wurtzite gallium nitride (P6₃mc, hexagonal), Oᵢ defect, net spin 1 μB at charge -1 and 0 μB at charge -2, in a metastable form at charge -1 | DFT-HSE06 (remark: one charge is never the lowest (negative U)) | (2−/1−) double acceptor level above the valence band 1.79 eV | (2−/1−) double acceptor level below the conduction band 1.42 eV
amorphous WO₃, OH coverage 4.1 nm⁻² (native WOx model), reaction SiMe2(NMe2)2 → SiMe2(NMe2)* + NMe2* (SiMe2(NMe2)2 = bis(dimethylamino)dimethylsilane), 1.46 nm² cell, gas at 10 Pa | transition-state theory on ωB97M-V//r²SCAN+rVV10 (remark: r2SCAN+rVV10 missed its lab check on sticking probabilities; one patch of a glass that a learned potential made; the product can fall back, so it assumes a further step that takes 1 s; with estimated vibrations) | log10 of the site-normalised net rate (s⁻¹) at 150 °C, parallel reactions not considered 0.0 | log10 of the site-normalised net rate (s⁻¹) at 250 °C, parallel reactions not considered -3.2 | log10 of the site-normalised net rate (s⁻¹) at 350 °C, parallel reactions not considered -5.3 | log10 of the site-normalised net rate (s⁻¹) at 450 °C, parallel reactions not considered -6.9
activated complex through which SiH₂I₂ and Al(CH₃)₃ exchange ligands in the gas phase to form SiHI₂CH₃ and AlH(CH₃)₂, singlet path | ωB97X-D3(BJ) | Al-H distance (forming bond) 1.73 Å | MBO(Al···H) for the bond being formed 0.35
single gas-phase pair of neutral Y and Cd atoms, lowest electronic state found, relative to the separate atoms | scalar-relativistic MP2 (remark: not checked against measurements; less sure, as one determinant describes the pair poorly) | interatomic potential at 2.4 Å 1.412 eV
hcp ruthenium (0001) surface beneath a thin melt-quenched layer of Al₂O₃, layer of 49 atoms per nm², mean of 2 samples, 101 Å² surface cell | PBEsol + Boltzmann transport (remark: the same calculation in r2SCAN missed its lab check; a learned potential made the layer) | surface diffuseness 1 − p (0 = fully specular) 0.484 | Δρ·d per surface, thick-film limit 3.48 μΩ cm nm
α-cristobalite SiO2(101) with 4.9 single silanols per nm², V atom (bonded to O and 3 Cl, and to O of the surface) of intact adsorbed VOCl3, coverage 0.61 per nm² | r²SCAN ΔSCF on r²SCAN+rVV10 geometries (remark: not checked against measurements; less sure for a transition metal in a compound) | initial-state part of the V 2p3/2 shift (relative to V bonded to O and 3 Cl in gaseous VOCl3) 0.16 eV
hexagonal palladium silicide (P-62m, hexagonal), Vac_Pd defect | RPBE + transition-state theory with r²SCAN vibrations (remark: the same calculation in r2SCAN missed its lab check on diffusion in compounds; the vibrations may not be converged with the k-points; the crystal distorts easily, so it may depend on the cell; may be far off, as the crystal is nearly unstable; an unusually small prefactor, for which the harmonic approximation is untested) | log10 of the defect diffusivity in the basal plane in cm²/s at 300 °C -12.2
hydroxylated monoclinic ZrO₂ (-111) surface with a bridging OH density of 4.5 nm⁻², reaction O-H* + Ru(EtCp)2 → O-Ru(EtCp)* + EtCpH (Ru(EtCp)2 = bis(ethylcyclopentadienyl)ruthenium) at a full inhibitor layer of bis(dimethylamino)dimethylsilane (bound by SiMe2(NMe2)2 + H* → SiC4H12N* + C2H7N; 2.3 per nm²), less one molecule per cell,, 1.33 nm² cell, gas at 10 Pa | transition-state theory on HSE06-D3(BJ)//r²SCAN+rVV10 (remark: not checked against measurements; with estimated vibrations) | Arrhenius activation energy of the surface reaction starting from the adsorbed state at 250 °C 2.84 eV | base-10 logarithm of the unimolecular rate constant from the adsorbed state in s⁻¹ at 250 °C -14.9 | log10 of the backward rate constant (s⁻¹) at 250 °C 5.8 | log10 of the reactive sticking probability at 250 °C -21.2
GaAs:Si (F-43m, N_Si = 6.9×10²⁰ cm⁻³, 3.12% of As sites), periodic array of neutral dopants, at the undoped r2SCAN lattice, no spin-orbit coupling | TASK on r²SCAN geometries (remark: not checked against measurements) | hole Fermi energy Ev − EF of the undoped host at equal hole density in the rigid-band approximation 0.236 eV | Fermi-level density of states N(EF) for the same number of holes in rigid host bands 4.6e+21 per eV per cm³
bare Mo(110), reaction MoOCl4 → MoOCl3* + Cl* at a full inhibitor layer of butanal (bound by butanal → C4H7O* + ½ H2; 5.9 per nm²), 1.54 nm² cell | rev-vdW-DF2//r²SCAN+rVV10 (remark: not checked against measurements; an unconfirmed saddle; the adsorbed precursor is ionized, so this holds only at about one per cell; the inhibitors move aside, over an unknown barrier) | activation barrier from the adsorbed state 2.09 eV
ZrO₂:(Y,Mo) in the polar Pca2₁ phase, on 12.5% and 6.25% of cation sites respectively, stress-free, one quasi-random Zr26Y4Mo2O64 cell, uniform polarization reversal with oxygen crossing the cation planes, through Pbcm | DFT-PBEsol (remark: the same calculation in r2SCAN+rVV10 missed its lab check; real films switch at far lower fields) | Ec,int from the path's maximum slope, forward direction 16.1 MV/cm | intrinsic coercive field from the maximum slope of the switching path, backward 16.6 MV/cm
wurtzite GaN alloyed with La at 25% of the cation sites, stress-free, one quasi-random Ga36La12N48 cell, uniform polarization reversal through the layered hexagonal structure | r²SCAN+rVV10 (remark: not checked against measurements) | polarisation switching barrier 375.8 meV per formula unit | E_reversed − E_initial (dopants fixed in place) 15.2 meV per formula unit | ferroelectric polarization Ps along c, half of the total reversal 2P_s 114.0 μC/cm²
amorphous InGaZnO4 of low density (4.75 g/cm³), O atom (bonded to 1 In and 2 Ga; 3.51 Å from the defect) at interstitial H (charge -1; as a hydroxyl; nearest metals Ga at 2.4 Å, Zn at 2.5 Å, In at 2.5 Å, Zn at 3.0 Å and In at 3.0 Å) | DFT-r2SCAN (remark: not checked against measurements; a learned potential made the glass; it may ionize in a larger cell; metals trap two of the electrons, and in HSE06 such forms are almost never as stable as charge +1; without the cell's charged background, about 0.2 eV higher per unit of positive charge; with the core hole its sign may differ) | initial-state O 1s core-level binding energy shift relative to the O average in the defect-free film 0.27 eV | ΔEB(O 1s, initial state) with respect to the same site in the defect-free cell 0.00 eV
interstitial nitrogen at an asymmetric 70° grain boundary in hexagonal close-packed ruthenium, boundary planes (10 -6 -4 1)/(8 -6 -2 -9), site ranked 42 of 130 from the most stable by a learned potential, 0.99 solute atoms per nm² | DFT-r2SCAN | smallest distance between an nitrogen atom and any ruthenium atom 1.89 Å | Bader partial charge on the N solute -1.04 e | Voronoi volume of the N solute 9.5 Å3
aqueous [NbOCl2(OH)3]²⁻, distorted octahedral, singlet | B3LYP-D4/C-PCM with no outer waters | highest ν_harm 3782 cm⁻¹
fcc Cu Σ3 (552)/(112) [1-10] asymmetric tilt grain boundary | RPBE (remark: the same calculation in r2SCAN missed its lab check) | grain boundary energy 0.257 J/m²
Al(C₂H₅)₃Cl* + TiCl₃* → Al(C₂H₅)₂Cl* + Ti(C₂H₅)Cl₃* step on the (110) surface of Al₃Ti with Al termination | r²SCAN+rVV10//rev-vdW-DF2 (remark: this method puts whole depositions too far uphill; may include the slab's own magnetism) | surface reaction energy ΔE, each adsorbate in its own cell -0.63 eV
TaSi2 (P6222), Zn migration by the vacancy mechanism, on Si's site, paired with a vacancy of Si | DFT-r2SCAN (remark: not checked against measurements; activation energies built on it missed their lab check) | migration barrier within the (001) plane 0.81 eV | upper bound on the migration barrier for three-dimensional diffusion 0.91 eV | highest saddle-point energy for solute jumps, relative to the most stable solute–vacancy pair 0.81 eV
CoF₅(H₂O)²⁻ ion in water solution, octahedral, singlet | B3LYP-D4/C-PCM with 12 explicit outer waters (remark: a species may have a lower form) | mean distance from cobalt to the coordinated fluorine atoms 1.866 Å | mean Co–O(H2O) bond length 1.930 Å | number of hydrogen bonds accepted from the solute by outer-shell water molecules 2 | no. of H-bonds accepted from outer H₂O 8
t-HfO₂ (100) slab in vacuum (P42/nmc, 8 cation layers), indexed on a 3.6 × 3.6 × 5.2 Å cell, in-plane lattice relaxed, with areas as cut, bare | r²SCAN+rVV10 (remark: not checked against measurements; the film left that phase as it relaxed, and what it became depends on the search) | lower principal in-plane strain from the bulk's lattice (positive if tensile) -5.80 % | higher principal in-plane strain from the bulk's lattice (positive if tensile) 4.17 % | energy gained by relaxing the in-plane lattice 142.3 meV per cation
clean Si(001)-(2×1) surface, reaction Ge2H6(g) → Ge2H5* + H* (dissociative adsorption) at the two atoms of one dimer (bare Ge and bare Ge), 2.36 nm² cell | r²SCAN+rVV10 | d(Ge–Ge) at the TS (bond formed) 3.00 Å | TS distance between the H and Ge atoms that become bonded 1.69 Å | transition-state interatomic distance of the Ge–H bond broken in the reaction 1.81 Å | minimum possible magnitude of the imaginary frequency at the saddle point 243 cm⁻¹
amorphous multicomponent oxide with In, Ga and Zn cations in a mole ratio of 1:1:4, O atom (neighbours Zn at 1.94 Å (which has 4 O), Zn at 2.07 Å (4 O), Zn at 2.10 Å (4 O), In at 2.18 Å (4 O); 1.91 Å from the defect) at an O vacancy holding one H (charge -1; as H on metal; the missing O was bonded to 4 Zn; nearest metals Zn at 1.9 Å, Zn at 2.1 Å, Zn at 2.1 Å, Zn at 2.8 Å and Zn at 3.0 Å) | HSE06 on r²SCAN geometries (remark: such values missed their lab check; a learned potential made the glass; it may ionize in a larger cell; metals trap two of the electrons, and in HSE06 such forms are almost never as stable as charge +1; the sign means little, as η is near 1) | NQCC C_Q for ¹⁷O -3.19 MHz | asymmetry parameter of the nuclear quadrupole interaction 0.93
Ir(111) with a single adatom, reaction Ir* + 3 Hacac(g) → Ir(acac)3(g) + 1.5 H2(g) at the added Ir atom (originally bonded to 3 Ir), 1.59 nm² cell | RPBE//r²SCAN+rVV10 (remark: not checked against measurements; its electronic state is in doubt) | overall reaction energy per removed atom 0.08 eV
HBr/AlN(10-10) (1.1 molecules nm⁻² adsorbed on the clean surface), 0.93 nm² cell | r²SCAN+rVV10 (remark: from a provisional projection) | mean H-N ICOHP for added hydrogen bonded to 1 N -8.52 eV | mean ICOBI per H–N bond, added H with 1 N neighbors 0.85
zinc blende gallium phosphide (F-43m, cubic), Al_Ga defect, with the pure elements as reservoirs | rev-vdW-DF2 with HSE06 band edges (remark: not checked against measurements) | formation energy (EF = Eg/2) -0.47 eV | favoured charge state with the Fermi energy at the middle of the band gap 0.00 e
centrosymmetric orthorhombic Hf₀.₅Zr₀.₅O₂ (Pbcn), clamped to the polar phase's (001) plane at -2% biaxial strain, in its own lowest orientation, one quasi-random Hf16Zr16O64 cell | r²SCAN+rVV10 | ECN of Hf 5.8 | mean bond length around Hf 2.076 Å | ECN of Zr 5.8 | mean bond length around Zr 2.089 Å | ECN of O 2.9 | mean bond length around O 2.082 Å
outward diffusion of H at the Pd(111) surface, 1.7 H atoms/nm², from its most stable site 2.15 to 4.3 Å deep to that up to 2.15 Å deep | BEEF-vdW on rescaled rev-vdW-DF2 geometries | ZPE-uncorrected overall barrier 0.13 eV
fluorinated α-Al2O3(0001), with 15.3 bridging F per nm², band of the antisymmetric Al-F stretch of F bonded to two Al (mixed with the motion of the slab's own bonds; skeletal bend at Al bonded to three F and three O; the lower in wavenumber of 2 such; 8 modes per cell), 1.4 nm² cell | DFT-PBEsol (remark: not checked against measurements; less sure, as it couples to atoms that were held) | IR intensity per cell with the field normal to the surface 0.0 km/mol
near-interfacial V_O defect containing 2 added H atoms, a-SiO₂ on a-InGaZnO₄, 5.6 Å into the amorphous SiO2 from interface 1 | TASK (remark: one site in one model; shallow levels aren't counted; the passivant doesn't stay bonded at the defect; includes a wider rearrangement of the stack) | q(EF = E_VBM), a-InGaZnO₄ 4 e | defect charge state with the Fermi level at the conduction band edge of amorphous InGaZnO₄ 2 e
gaseous GaI, name: gallium monoiodide | CCSD(T)//ωB97X-D3(BJ) (remark: not checked against measurements; probably a little low, as the bonds to iodine come out too short) | vertical EA 0.33 eV | anion vertical electron detachment energy (VEDE) 0.56 eV
gaseous SeMeBr, name: bromo(methyl)selenium | ωB97X-D3(BJ) | Se–C interatomic distance 1.934 Å | Se–Br interatomic distance 2.302 Å | θ(Br–Se–C) 97 degrees
tetragonal SnNi₂Zr₂ (P4/mbm, tetragonal) | DFT-r2SCAN (remark: not checked against measurements; the lattice has imaginary phonons at 295 K in one or more functionals) | areal ballistic conductance for transport normal to the (001) plane 0.716 ×10¹⁵ S/m² | areal ballistic conductance for transport normal to the (100) plane 0.281 ×10¹⁵ S/m² | areal ballistic conductance for transport normal to the (110) plane 0.269 ×10¹⁵ S/m² | areal ballistic conductance for transport normal to the (101) plane 0.656 ×10¹⁵ S/m² | areal ballistic conductance for transport normal to the (111) plane 0.610 ×10¹⁵ S/m² | mean ballistic G/A, averaged over all planes 0.450 ×10¹⁵ S/m²